Computed values

Experimentally, Fe (Im-3m) has a longitudinal speed of sound of 5950 m/s, or 5.95 km/s (293 K) and a Debye temperature of 453 K (calorimetric, heat capacity Debye fit). Experimentally, Fe (phase not stated) has a transverse speed of sound of 3240 m/s, or 3.24 km/s (polycrystal, 293 K, isotropic, unbounded solid). According to PET-OMat-S (machine-learned potential), fcc Fe (Fm-3m, No. 225) (remark: not the ground state) has a longitudinal wave velocity of the polycrystalline aggregate of 5.155 km s⁻¹, a polycrystalline transverse sound velocity of 3.328 km s⁻¹ and an elastic Debye temperature θ<sub>D</sub> of 499.3 K. Experimentally, Au (Fm-3m) has a longitudinal speed of sound of 3240 m/s (293 K, hard drawn), a transverse speed of sound of 1.18 km/s and a Debye temperature of 165 K (fcc, 0 K, calorimetric). At the PET-OMat-S (machine-learned potential) level, Au shows a longitudinal wave velocity of the polycrystalline aggregate of 2.722 km s⁻¹, a polycrystalline transverse sound velocity of 0.389 km s⁻¹ and an elastic Debye temperature θ<sub>D</sub> of 50.63 K.